compound; space group; system; functional; remark; result
Cu3Au-type TiPt3; -; Mo substituting for Pt, 1 out of 24; DFT-PBEsol; doubtful; electronic DOS in a window of about ±0.4 eV centered on the Fermi energy 0.528 states/eV per atom
GaMgBi2; No. 123; -; DFT-PBEsol; doubtful; electronic DOS in a window of about ±0.4 eV centered on the Fermi energy 0.458 states/eV per atom
LaHfAu2Ga2; Amm2; -; DFT-HSE06; -; electronic DOS in a window of about ±0.4 eV centered on the Fermi energy 0.522 states/eV per atom
YAgAl4Ge2; No. 166; Pb substituting for Ag, 1 out of 4; DFT-HSE06; -; electronic DOS in a window of about ±0.4 eV centered on the Fermi energy 0.265 states/eV per atom
Ti2TaNbC4; I4/mmm; Si substituting for C (next to 2 Nb, 2 Ta and 2 Ti), 1 in 16; DFT-PBEsol; -; electronic DOS in a window of about ±0.4 eV centered on the Fermi energy 0.312 states/eV per atom
La2RuNi3As4; No. 21; -; HISS; -; electronic DOS in a window of about ±0.4 eV centered on the Fermi energy 0.352 states/eV per atom
U2RuC2; No. 139; N substituting for C, 1 out of 10; DFT-r2SCAN; -; "electronic DOS in a window of about ±0.4 eV centered on the Fermi energy 0.964 states/eV per atom; spin polarization near EF 64.00 %; total magnetic moment per cell 9.924 Bohr magnetons; maximum local spin moment 1.065 Bohr magnetons"
ZrRh2Cu; No. 123; Pt substituting for Cu, 1 out of 8; optPBE-vdW; doubtful; electronic DOS in a window of about ±0.4 eV centered on the Fermi energy 0.813 states/eV per atom
Hf2TaNb3C6; No. 164; neutral Ta on the Hf site, simulation box of 36 atoms; r²SCAN+SOC; -; electronic DOS in a window of about ±0.4 eV centered on the Fermi energy 0.304 states/eV per atom
Rh2PtCuAl8; No. 21; neutral Cu on the Pt site, simulation box of 48 atoms; DFT-PBEsol; -; electronic DOS in a window of about ±0.4 eV centered on the Fermi energy 0.421 states/eV per atom
In; No. 139; Li on a lattice site, 1 out of 32; DFT-PBEsol; -; electronic DOS in a window of about ±0.4 eV centered on the Fermi energy 0.427 states/eV per atom
PtTeSe4; -; two-dimensional crystal; DFT-PBEsol; -; electronic DOS in a window of about ±0.4 eV centered on the Fermi energy 0.173 states/eV per atom
AlW4; No. 87; -; r²SCAN+SOC; -; electronic DOS in a window of about ±0.4 eV centered on the Fermi energy 0.452 states/eV per atom
Zr6C3N2; No. 12; neutral vacant N site, simulation box of 33 atoms; DFT (LDA); -; electronic DOS in a window of about ±0.4 eV centered on the Fermi energy 0.314 states/eV per atom
HfZr2N; No. 36; -; DFT-HSE06; -; electronic DOS in a window of about ±0.4 eV centered on the Fermi energy 0.455 states/eV per atom
BaGdS2; No. 12; -; DFT-PBEsol; -; "electronic DOS in a window of about ±0.4 eV centered on the Fermi energy 1.383 states/eV per atom; spin polarization near EF -76.87 %; maximum local spin moment 6.710 Bohr magnetons"
Mg2PtSn; No. 123; -; DFT-r2SCAN; -; electronic DOS in a window of about ±0.4 eV centered on the Fermi energy 0.342 states/eV per atom
RuIr3O8; R-3; neutral Ru-on-Ir antisite, 24-atom cell; vdW-DF2; -; electronic DOS in a window of about ±0.4 eV centered on the Fermi energy 0.603 states/eV per atom
MoSi2-type Au2Al; I4/mmm; Cd substituting for Al, 1 in 16; r²SCAN+SOC; -; electronic DOS in a window of about ±0.4 eV centered on the Fermi energy 0.251 states/eV per atom
MAX-phase Nb2GaC; -; Mn substituting for Nb, 1 out of 16; DFT-PBEsol; -; "electronic DOS in a window of about ±0.4 eV centered on the Fermi energy 0.434 states/eV per atom; spin polarization near EF 2.20 %; total magnetic moment per cell 1.829 Bohr magnetons; maximum local spin moment 1.758 Bohr magnetons"
Mg4NiCu2; No. 166; neutral interstitial Cu, simulation box of 28 atoms; DFT-PBEsol; -; electronic DOS in a window of about ±0.4 eV centered on the Fermi energy 0.380 states/eV per atom
La5YSb6; No. 12; -; DFT-r2SCAN; -; electronic DOS in a window of about ±0.4 eV centered on the Fermi energy 0.126 states/eV per atom
Sr5Al6; P-6m2; neutral Sr vacancy (5-fold site), 33-atom cell; DFT-HSE06; -; electronic DOS in a window of about ±0.4 eV centered on the Fermi energy 0.569 states/eV per atom
V2WFe; No. 225; -; BEEF-vdW; doubtful: the average over energy may be far from the value at the Fermi level itself, and can even change the other way; electronic DOS in a window of about ±0.4 eV centered on the Fermi energy 0.920 states/eV per atom